Bi$_{2}$Sr$_{2}$Se$_{5}$ (space group P-3m1, trigonal), temp. 300 K / r2SCAN+rVV10 / cubic forces at classical thermal displacements percent of harmonic: 20 / four phonon percent of heat carrying phonons scattering: 8 / tunnelling percent of conductivity: 11